First-principles data

Cu4P3Te4 [P-1] by DFT (r2SCAN) -> electron band mass 0.46 m0
Ba2CdO3 [I4/mmm] by DFT (PBEsol) -> electron band mass 0.38 m0
Na2SrSe2 [P-3m1], +2% biaxial strain parallel to (11-20), zero out-of-plane strain by DFT (PBEsol) -> electron band mass 0.21 m0
SnCd3S4 [Pm] by DFT (r2SCAN) (remark: doubtful) -> electron band mass 0.40 m0
BaTiO3 (barium titanate) [Amm2] by revTPSS -> electron band mass 0.63 m0; vs experiment: BaTiO3 (P4mm): electron mass = 6.5 m_e (n-type)
Li3SbO4 [C2/m] by DFT (PBEsol) -> electron band mass 0.44 m0
Sr4SO3 [P-43m] by DFT (PBEsol) -> electron band mass 0.40 m0
Sb2TeO6 [Ccce] by SCAN -> electron band mass 0.56 m0
Mg2CuAlSe4 [I-42m] by hybrid DFT (HSE06) -> electron band mass 0.18 m0
Mg3Se2S [Pm] by mBJ -> electron band mass 0.29 m0
CsKPdSi2 [P-6m2] by HSE12 -> electron band mass 0.36 m0
MgZn4SeTe4 [R3m] by DFT (r2SCAN) -> electron band mass 0.16 m0
ordered Sn0.25Si0.75O2 [Immm], -1.5% uniaxial deformation along [100] by DFT (PBEsol) -> electron band mass 0.35 m0
C2As2F12N2Te4 [P21/c], under 4 GPa pressure by HISS (remark: doubtful) -> electron band mass 1.29 m0
CaMg5Se6 [C2/m], under biaxial strain of -0.8% in the (100) plane by hybrid DFT (HSE06) -> electron band mass 0.34 m0
Ba2TiGeO6 [P4/mmm] by DFT (PBEsol) -> electron band mass 0.39 m0
C22H14N2 [P21/c], under 2 GPa pressure by r2SCAN+rVV10 -> electron band mass 1.30 m0
ordered LiBa0.5Sr0.25Ca0.25P [C2/m], +1.5% uniaxial deformation along [100] by DFT (PBEsol) (remark: doubtful) -> electron band mass 0.46 m0
C13H6Se12 [P-1] by rVV10 (remark: doubtful: the gap is so narrow that the bands may be inverted) -> electron band mass 1.98 m0
RbRhS2 [R3m] by r2SCAN+rVV10 -> electron band mass 0.45 m0
Al2PAs [Pmn21], +2.4% uniaxial strain along [010], other dimensions held by PBEsol+D3(BJ) -> electron band mass 0.32 m0
CaLaAgS2Se [Cmcm] by AM05 -> electron band mass 0.88 m0
PtS2Cl6 [P-1], under 1 GPa pressure by rev-vdW-DF2 -> electron band mass 0.66 m0
C8H8OS2 [P-1] by TASK (remark: doubtful: the cell may not be fully relaxed) -> electron band mass 5.21 m0